Simulation summary

When the reaction N2* → 2 N* on Ni-terminated δ-Ni2Si(100) (axes b < a < c) is calculated with r2SCAN+rVV10//rev-vdW-DF2 (remark: the same calculation in rev-vdW-DF2 missed its lab check; a much lower path may exist), the activation barrier from the adsorbed reactant is 2.54 eV and the energy of the transition state relative to the gas-phase reactant is 1.52 eV. We ran rev-vdW-DF2 on r2SCAN+rVV10 geometries on the reaction Si-N + HF → Si-F + H-N of one molecule with one Si-N bond in hydrogenated amorphous silicon nitride (SiN:H) with 20% H (modelled as Si44N62H26) (at one 1.79 Å bond picked for a low transition state, with the attacked Si bonded to 1 H and 3 N, and the leaving N to 1 H and 2 Si at angles of 109° and 136° to the bond) (remark: the same calculation in r2SCAN+rVV10 missed its lab check on reaction energies; the glass is a bond-switching model; the molecule falls apart with no barrier) and found that its reaction energy (from the free gas and the empty glass, negative if favourable) is -1.43 eV. We ran r2SCAN+rVV10 on anatase-type TiO<sub>2</sub> with Ti-site co-doping by 1 Y and 1 Ta per 16 formula units (most favorable arrangement found, P1 symmetry, no external stress) (remark: not checked against measurements) and found that its largest displacement of O from its ideal site is 0.25 Å. We ran r2SCAN on a Zn atom (bonded to 3 O; 3.27 Å from the defect) at an O vacancy (charge 0; the missing O was bonded to 1 Ga and 3 Zn; nearest metals Zn at 1.7 Å, Ga at 1.8 Å, Zn at 2.2 Å, Zn at 3.3 Å and Zn at 3.5 Å) in low-density a-InGaZnO<sub>4</sub> (ρ = 5.53 g/cm³) (remark: not checked against measurements; a learned potential made the glass; with the core hole its sign may differ) and found that its initial-state Zn 1s binding-energy shift (relative to its element's mean in the defect-free film) is 0.87 eV and its initial-state Zn 1s binding-energy shift (relative to the same atom without the defect) is -0.24 eV. When gaseous Rh(O2CH)2 (name: bis(formato)rhodium) is calculated with PBE0-D3(BJ)//ωB97X-D3(BJ) (remark: not checked against measurements), the vertical ionization energy is 9.28 eV, the vertical electron affinity is 1.73 eV, the adiabatic electron affinity is 1.84 eV and the anion vertical detachment energy is 2.06 eV. When HI on the Al-terminated (100) surface of RuAl is calculated with optB88-vdW//rev-vdW-DF2 (remark: the same calculation in rev-vdW-DF2 missed its lab check on binding energies), the harmonic free energy of adsorption at 10 Pa (200 °C) is 0.65 eV, the harmonic free energy of adsorption at 10 Pa (300 °C) is 0.86 eV and the harmonic free energy of adsorption at 10 Pa (400 °C) is 1.07 eV. We ran r2SCAN+rVV10 on the reaction SiH2(g) → SiH2* (addition to dangling bonds; one Si atom bonds to the bare site) at a bare C atom on otherwise H-covered 4H-SiC(000-1) (a neighbouring C bears H, 0.98 nm² cell) (remark: this method missed its lab check on barriers; no saddle was found) and found that its activation barrier (from the start of the path) is 0.00 eV. We ran B2GP-PLYP-D3(BJ)//ωB97X-D3(BJ) on the gas-phase dissociation SnCl4(NHMe2) → SnCl4 + HNMe2 (remark: not checked against measurements) and found that its bond dissociation energy at 0 K is 0.89 eV. We ran r2SCAN on atomic Si(ads) on the Si-terminated (111) plane of CsCl-type RuSi (non-reconstructed surface, lowest-γ termination) (remark: not checked against measurements; this ideal face wouldn't be stable in equilibrium) and found that its effective formation energy (against the bulk, stoichiometric crystal at 300 °C) is -0.13 eV. We ran harmonic transition-state theory on RPBE//rev-vdW-DF2 on CHCC* → CH* + C2* on Al/Co-terminated CoAl(110) (remark: the program warned about an electronic state; the barrier may be too low, as DFT didn't follow the whole path) and found that its log10 of the backward rate constant in s⁻¹ (300 °C, per site at unit coverages) is 6.0. We ran PBEsol + a Boltzmann size-effect model on NiMgGe (Pnma) (no grain boundaries, completely diffuse surface scattering, orientation average) (remark: not checked against measurements; its bulk resistivity comes from a calculation that missed its lab check) and found that its square-wire resistivity at 295 K (5 nm wide) is 52.0 μΩ cm, its square-wire resistivity at 295 K (10 nm wide) is 35.6 μΩ cm, its square-wire resistivity at 295 K (20 nm wide) is 27.2 μΩ cm and its square-wire resistivity at 295 K (50 nm wide) is 22.2 μΩ cm. When NiAl(110) / cubic 3C-SiC(111) (Si-terminated) coincidence interface containing interstitial H (one impurity atom per 1.16 nm², near-coincidence match of 10:14 surface cells, in-plane rotation 10.9°, misfit accommodated by straining SiC 1.4% and -0.6%) is calculated with PBEsol (remark: not checked against measurements; an idealized interface, with no sites tried inside the SiC), the segregation energy from an interstitial site in bulk NiAl (negative if bound) (most stable site) is -0.59 eV. We ran HSE06 + Boltzmann transport with a constant mean free path on full-Heusler Pd<sub>2</sub>LiGe (r2SCAN-optimized geometry) (remark: the same calculation in r2SCAN missed its lab check; the lattice has imaginary phonons at 295 K in one or more functionals) and found that its ordinary weak-field Hall coefficient at 295 K (negative if electron-like) is 0.029 ×10⁻¹⁰ m³/C. When BCl<sub>3</sub> adsorbed on the clean Al(111) surface (adsorbed as the whole molecule, 0.91 per square nanometre) is calculated with r2SCAN+rVV10 (remark: this method missed its lab check), the adsorption energy (negative if bound) is -0.53 eV. When the 42 In atoms in amorphous phase of In-Ga-Zn-O with 3:1:1 cation stoichiometry (defect-free quenched configuration #3) is calculated with HSE06 on r2SCAN geometries (remark: such values missed their lab check, which had only other elements; a learned potential made the glass), the mean size of the quadrupole coupling C_Q of ¹¹⁵In (over all) is 205 MHz, the mean size of the quadrupole coupling C_Q of ¹¹⁵In (over the 18 bonded to 5 O) is 224 MHz and the mean size of the quadrupole coupling C_Q of ¹¹⁵In (over the 23 bonded to 6 O) is 189 MHz. We ran r2SCAN on an O atom (bonded to 3 Ga; 3.25 Å from the defect) at an O vacancy (charge 0; the missing O was bonded to 3 Ga; nearest metals Ga at 1.7 Å, Ga at 1.9 Å, Ga at 3.1 Å, Ga at 3.2 Å and Ga at 3.7 Å) in amorphous Ga2O3 (remark: such values missed their lab check; a learned potential made the glass; includes a lasting rearrangement of the glass) and found that its quadrupole coupling C_Q of ¹⁷O is 4.79 MHz and its field-gradient asymmetry η is 0.06. When brookite TiO2 with 1 Si for Ti in 16 formula units (stress-free, space group P1) is calculated with r2SCAN+rVV10 (remark: not checked against measurements; the brookite cell's phonons weren't tested), the shortest lattice constant is 5.103 Å, the middle lattice constant is 5.406 Å, the longest lattice constant is 9.107 Å, the volume per formula unit is 31.41 Å³ and the largest displacement from an ideal site is 0.19 Å. We ran rev-vdW-DF2//r2SCAN+rVV10 on the reaction Hf(OtBu)4 → C16H35HfO4* + H* (by C-H scission; Hf(OtBu)4 = tetrakis(tert-butoxo)hafnium) at a full inhibitor layer of acetic acid (bound by AcOH → C2H3O2* + ½ H2; 7.4 per nm²), less one molecule per cell, on clean (110) surface of tungsten (1.48 nm² supercell) (remark: not checked against measurements; a higher saddle may lie on the way) and found that its transition-state energy (relative to the separated reactants) is 2.97 eV, its activation barrier (from the adsorbed state) is 3.48 eV and its shift of the transition-state energy by the inhibitor (inhibited less uninhibited surface, each at its best site) is 5.19 eV. We ran ωB97M-V with measured sublimation enthalpies on the reaction Ru(EtCp)2(g) + CH3OH(g) → Ru(s) + 2 EtCpH(g) + HCHO(g) (EtCpH: 1-ethylcyclopentadiene) (remark: this method missed its lab check) and found that its reaction enthalpy at 298 K is 1.19 eV. We ran HSE06 on r2SCAN+rVV10 geometries on polar orthorhombic (Pca21) ZrO2 with Gd on 6.25% of the cation sites and compensating vacancies on 1.56% of the O sites ((001) film at +3% biaxial strain, one quasi-random Zr30Gd2O63 cell, uniform polarization reversal with oxygen crossing the cation planes, through Pbcm) (remark: 4f levels left out) and found that its calculated band gap (at the transition state) is 4.17 eV. We ran HSE06 (relaxed in HSE06) on N_O in amorphous In-Ga-Zn-O (In:Ga:Zn = 1:2:1) (O site originally coordinated by two Ga (1.95, 1.98 Å), one Zn (2.03 Å) and one In (2.16 Å)) (remark: a learned potential made the glass; not checked against measurements, and a related check on crystals missed; one site in one model) and found that its effective correlation energy U is -1.02 eV. We ran HSE06 on r2SCAN geometries on an In atom (neighbours O at 2.06, 2.10, 2.10, 2.12 and 2.27 Å; nearest metal Zn at 2.99 Å; 5.24 Å from the defect) at an O vacancy (charge +1; the missing O was bonded to 2 Ga and 1 Zn; nearest metals Ga at 1.8 Å, Zn at 2.1 Å, Ga at 2.2 Å, Zn at 2.8 Å and Ga at 3.2 Å) in amorphous In-Ga-Zn oxide (In:Ga:Zn = 2:3:1) (remark: a learned potential made the glass; it may ionize in a larger cell; this form is never the stable one in HSE06) and found that its net s spin on the atom (in its PAW sphere) is 0.006 electrons, its net p spin on the atom (in its PAW sphere) is 0.003 electrons and its net d spin on the atom (in its PAW sphere) is 0.001 electrons. When an In atom (bonded to 5 O; 3.91 Å from the defect) at interstitial H (charge -1; as a hydroxyl; nearest metals In at 2.6 Å, In at 2.6 Å, In at 2.8 Å, In at 2.9 Å and In at 3.0 Å) in non-crystalline In<sub>2</sub>O<sub>3</sub> is calculated with LAK on r2SCAN geometries (remark: such values missed their lab check, which had only other elements; a learned potential made the glass; it may ionize in a larger cell; metals trap two of the electrons, and in HSE06 such forms are almost never as stable as charge +1; includes a lasting rearrangement of the glass), the quadrupole coupling C_Q of ¹¹⁵In is -214 MHz. When gaseous Zr(OH)2 (name: dihydroxozirconium) is calculated with CCSD(T)//ωB97X-D3(BJ) (remark: not checked against measurements; a ground state's spin is unsure; not a one-electron transition, so may not be a spectrum's first strong band), the vertical ionization energy is 6.50 eV. We ran r2SCAN+rVV10 on Sb on Se's site in monoclinic As2Se3 (P21/c) (on the 4e site with 2 As neighbours at a mean 2.45 Å) and found that its Bader charge of the Sb atom (defect charge +3) is 0.87 e, its Bader charge of the Sb atom (defect charge +1) is 0.56 e, its Bader charge of the Sb atom (defect charge 0) is 0.37 e and its Bader charge of the Sb atom (defect charge -1) is 0.20 e. We ran HSE06-D3(BJ)//r2SCAN+rVV10 on the reaction Al* + 3 F* + 3 CH4(g) → Al vacancy + Al(CH3)3(g) + 3 HF(g) at a top Al atom (originally bonded to 5 F) on AlF<sub>3</sub> in the amorphous phase (1.39 nm² surface cell) (remark: r2SCAN+rVV10 missed its lab check on which materials etch; one site of one small amorphous model) and found that its overall reaction energy per atom removed is 9.51 eV. We ran r2SCAN+rVV10 on one He atom in glassy Nb<sub>2</sub>O<sub>5</sub> (bottleneck geometry for a single cell: centre to nearest atom of the empty glass 2.15 Å, ring composition 5 Nb and 5 O, shortest guest–glass separation He···O 2.26 Å) (remark: not checked against measurements; a learned potential made the glass) and found that its barrier to permeation (highest point of the easiest path through the glass, relative to the free gas) is 0.33 eV, its barrier to diffusion (highest point of the easiest path through the glass, relative to the lowest site) is 0.36 eV and its zero-point correction to the barrier to permeation is 0.05 eV. We ran PBE0-D3(BJ) on the gas-phase reaction Co(EtCp)2 + H2 → Co(EtCp)H + EtCpH (remark: not checked against measurements; the saddle lies below the separated products; a ground state's spin is unsure; the products need a change of spin; oxidative addition wasn't searched) and found that its activation enthalpy at 298 K (one step, from separated reactants) is 135.5 kJ/mol and its activation entropy at 298 K and 1 bar (one step, from separated reactants) is -104 J/(mol K). We ran r2SCAN on interfacial Ge in the Cu(111)/Si<sub>3</sub>N<sub>4</sub>(0001) coincidence interface (beta polymorph of Si<sub>3</sub>N<sub>4</sub>) (solute at the most stable interstitial site, one per 0.50 nm², 9:1 coincidence cell, 0° rotation, Si<sub>3</sub>N<sub>4</sub> strained by -0.3% and -0.3%) (remark: not checked against measurements; an idealized interface, with no sites tried inside the Si3N4) and found that its segregation energy from a substitutional site in bulk Cu (negative if bound) is 1.13 eV. When Ga on C's site in C (Fd-3m) (net spin 2 μB at charge +1 and 1 μB at charge 0) is calculated with HSE06 (remark: such energies were too low in their lab check), the vertical emission energy if radiative (electron capture at charge +1) is 4.98 eV and the vertical photoionization energy (hole release from charge +1) is 0.32 eV. When gaseous Sb(SiH3)3 (name: tris(silyl)antimony) is calculated with ωB97M-V//ωB97X-D3(BJ), the change in the cation's energy on relaxing from the neutral's geometry is -1.04 eV. We ran r2SCAN+rVV10 on a full inhibitor layer of (dimethylamino)trimethylsilane (bound by SiMe3(NMe2) + H* → SiC3H9* + C2H7N) on non-crystalline Al<sub>2</sub>O<sub>3</sub> with 7.2 surface OH groups per square nanometer (1.11 nm² supercell, coverage of 2.7 molecules/nm²) (remark: one patch of a glass that a learned potential made; the slab has a lower form) and found that its diameter of the widest opening once the most weakly held molecule is removed is 4.5 Å, its fraction of the surface covered by the molecules' van der Waals spheres is 0.80, its diameter of the widest opening is 3.7 Å and its mean height of the molecules' top atoms above the surface is 3.8 Å.